First-principles data

crystal & symmetry & case & theory & density of states within about 0.4 eV of the Fermi level [states/eV per atom] \\
\hline
InGaPSb & P3m1 & neutral O in an interstitial position, 36-atom cell & rSCAN & 0.136 \\
Ti₄CdAlC₂ & P6̄m2 & neutral vacant Al site, 32-atom cell & GGA-PBE & 0.655 \\